DFT results

orthorhombic UNI2 [Immm, #71]
functional: r2SCAN+rVV10
largest atomic moment: 0.91 μB
magnetisation: 0.00 T
lead of parallel spins over the best other order: -18.8 meV per magnetic atom

monoclinic Sr2NiFe2N3 [C2/c, #15]
functional: DFT-PBE
largest atomic moment: 1.47 μB
magnetisation: 0.00 T
size of the spin polarisation at Fermi level: 0.0 %
lead of parallel spins over the best other order: -138 meV per magnetic atom

hexagonal EuHg2 [P6/mmm, #191]
functional: DFT-r2SCAN
largest atomic moment: 6.91 μB
magnetisation: 0.00 T
size of the spin polarisation at Fermi level: 0.0 %
lead of parallel spins over the best other order: -8 meV per magnetic atom

SrCa [Fd-3m]
functional: DFT-r2SCAN
largest atomic moment: 0.13 μB
magnetisation: 0.05 T
size of the spin polarisation at Fermi level: 14 %
lead of parallel spins over the best other order: 14 meV per magnetic atom

EuOs2Ge2 [I4/mmm]
functional: DFT-r2SCAN
largest atomic moment: 6.73 μB
magnetisation: 0.87 T
size of the spin polarisation at Fermi level: 38 %
lead of parallel spins over the best other order: 13 meV per magnetic atom

tetragonal Rb2MnPdCl6 [P4/mmm, #123]
functional: r2SCAN+U
largest atomic moment: 4.43 μB
magnetisation: 0.00 T
size of the spin polarisation at Fermi level: 0.0 %
lead of parallel spins over the best other order: -63 meV per magnetic atom

tetragonal BaMg2FeTe4I [I4/mcm, #140]
functional: DFT-PBE
largest atomic moment: 3.18 μB
magnetisation: 0.00 T
lead of parallel spins over the best other order: -182 meV per magnetic atom

orthorhombic Fe3O4 [I212121, #24]
functional: r2SCAN+U
largest atomic moment: 3.93 μB
magnetisation: 0.62 T
lead of parallel spins over the best other order: -178 meV per magnetic atom
measured: Fe3O4 (Fd-3m): ordered moment = 4 μB (powder, for Fe, 298 K, A (tetrahedral) site, room temperature uncertain); Fe3O4 (magnetite, Fd-3m): saturation magnetisation = 0.603 T (298 K)

tetragonal CaFe5O8 [I-4m2, #119]
functional: r2SCAN+U
largest atomic moment: 4.01 μB
magnetisation: 1.15 T
lead of parallel spins over the best other order: -47 meV per magnetic atom

Ho3WN4 [Pm-3m]
functional: DFT-r2SCAN
remark: 4f moments left out
largest atomic moment: 1.15 μB
magnetisation: 0.00 T

rhombohedral CeNbCo7 [R-3m, #166]
functional: DFT-PBE
largest atomic moment: 1.41 μB
magnetisation: 0.61 T
size of the spin polarisation at Fermi level: 52 %

hexagonal Ta2Re2Co3 [P6/mmm, #191]
functional: DFT-r2SCAN
largest atomic moment: 1.71 μB
magnetisation: 0.00 T
size of the spin polarisation at Fermi level: 0.0 %
lead of parallel spins over the best other order: -23 meV per magnetic atom